DFT results

1. Hf(NH3)F3*-to-Hf(NH2)(HF)F2* step over the Hf/N-terminated HfN(100) facet: harmonic transition-state theory on RPBE//rev-vdW-DF2 log10(k1/s⁻¹), forward step, T = 200 °C -4.9, log10(k1/s⁻¹), forward step, T = 300 °C -1.7, log10(k1/s⁻¹), forward step, T = 400 °C 0.5, log10(k_rev/s⁻¹) at 300 °C 12.4
2. α-SiO2 (cristobalite) (101) functionalized with 4.9 NH2 groups per nm², etch step (*O)3SiF + HF(g) + NH3(g) → (*O)2SiF2 + *OH + NH3(g) (HF breaking the Si-O back bond, with NH3 as the proton's relay), 1.63 nm² surface cell: HSE06-D3(BJ)//r2SCAN+rVV10 with a ωB97M-V cluster correction (remark: not checked against measurements; the surface is metastable, as it has a lower form) energy change on co-adsorbing the two unreacted molecules (negative means bound) -1.09 eV, E(separated products) − E(separated reactants) 0.09 eV, reaction energy before product desorption (relative to isolated reactants) -0.26 eV
3. the reactant complex of the gas-phase ligand exchange SiH3N(CH3)2 + In(CH3)3 → SiH2(CH3)(N(CH3)2) + InH(CH3)2, singlet: ωB97X-D3(BJ) indium–hydrogen distance for the bond that the reaction forms 3.38 Å, In–H Mayer BO (bond made in the reaction) 0.00
4. Aurivillius-phase SrBi2Ta2O9 (#36), N_O, substitutional site 8b, coordination number 1 with Ta ligands, mean bond length at the site 1.89 Å: r2SCAN N–O nearest-neighbour bond length for charge +5 1.23 Å, distance of the N atom from the lattice site, charge +5 0.41 Å, N–O nearest-neighbour bond length for charge +3 1.23 Å, distance of the N atom from the lattice site, charge +3 0.31 Å
5. surface reaction ZrCl4* + AlCl3* → AlCl4* + ZrCl3* on Al-terminated D0_23-ZrAl3(110): harmonic transition-state theory on optB88-vdW//rev-vdW-DF2 (remark: the same calculation in rev-vdW-DF2 missed its lab check on barriers; a much lower path may exist; further bonds break past the saddle) lg(kf/s⁻¹) at 200 °C, site-normalised, unit coverages -7.6, lg(kf/s⁻¹) at 300 °C, site-normalised, unit coverages -4.1, lg(kf/s⁻¹) at 400 °C, site-normalised, unit coverages -1.6, base-10 logarithm of the per-site reverse rate constant in s⁻¹ at 300 °C and unit coverages 3.6
6. elementary step HCOOH* → COOH* + H* on CH2CHCH2-covered Ir(111) with 2.9 preadsorbed CH2CHCH2 per nm², surface cell area 1.03 nm²: optB88-vdW//rev-vdW-DF2 (remark: the same calculation in rev-vdW-DF2 missed its lab check on clean surfaces' barriers; any barrier to entering the layer is left out) ETS relative to the gas-phase reactant 0.10 eV
7. AlN (#186), arsenic on the nitrogen sublattice at a threading screw dislocation with b = [0001], screw dislocation, b = [0001], line parallel to b, lowest-energy core configuration found, 1 defect per 10.0 Å of dislocation length: r2SCAN nearest-neighbour distance of As in the bulk, charge state 0 2.23 Å, Löwdin charge of As in the bulk, charge state 0 -0.50 e, V_rel in bulk (charge state 0) 17.6 Å³
8. Ge(100)-(2×1):H (one H on each dimer atom) after adsorbing 1.6 HF per nm², removal of one surface atom as GeF2(g), 1.28 nm² surface cell: HSE06//r2SCAN+rVV10 (remark: not checked against measurements; a rebuilt layer, which a real surface needn't reach; an upper bound) lowest removal energy found among the sites, with any ligands supplied by the surface 2.22 eV
9. reaction Al(N(CH3)2)(hfac)* → Al(N(CH3)2)* + hfac* on Al/Cu-terminated η2-CuAl(001) (axes b < c < a), hfac: hexafluoroacetylacetonate: rev-vdW-DF2 (remark: this method missed its lab check; the barrier may be too low, as DFT didn't follow the whole path) transition-state energy relative to the adsorbed reactant 1.50 eV
10. AlF3, struck Al lattice atom, α-AlF3 (176 atoms, 0 K), recoil from a site with 6 F neighbours, about 3° from [0001], 52° from the closest bond, line passing 1.4 Å from the F atom 1.1 Å along the path, one MD trajectory after a 9.09 eV kick: r2SCAN molecular dynamics distance between the recoiling atom and its original site 4.09 fs into the recoil 0.32 Å, distance between the recoiling atom and its original site 5.49 fs into the recoil 0.42 Å, distance between the recoiling atom and its original site 8.33 fs into the recoil 0.61 Å, distance between the recoiling atom and its original site 11.43 fs into the recoil 0.78 Å, distance between the recoiling atom and its original site 17.04 fs into the recoil 1.02 Å, distance between the recoiling atom and its original site 24.65 fs into the recoil 1.23 Å
11. a-In–Ga–Zn–O with cation ratio In:Ga:Zn = 3:1:1, In atom (bonded to 6 O at 2.07 to 2.35 Å) (the lower in coupling of 2 such), undefected host, quenched structure no. 7: r2SCAN with semicore states (remark: such values missed their lab check, which had only other elements; a learned potential made the glass) ¹¹⁵In quadrupolar coupling constant C_Q -151 MHz
12. an interstitial O2 molecule in amorphous In-Zn oxide (In:Zn = 1:5): HSE06 (relaxed in HSE06) (remark: a learned potential made the glass; not checked against measurements, and a related check on crystals missed) σ[ε(0/-2)] across void-adjacent sites 0.25 eV, σ[ε(0/-1)] across void-adjacent sites 0.28 eV